{"compound": "Mo8W3Ta", "space_group": "Immm", "method": "r2SCAN", "formation energy from the elements [eV per atom]": -0.05}